When Si: the Si(001) surface with 1 Br, 1 Cl, 1 Si and 1 H added, structure d3ad27 is calculated with PBEsol, the energy relative to the starting structure is -0.72 eV.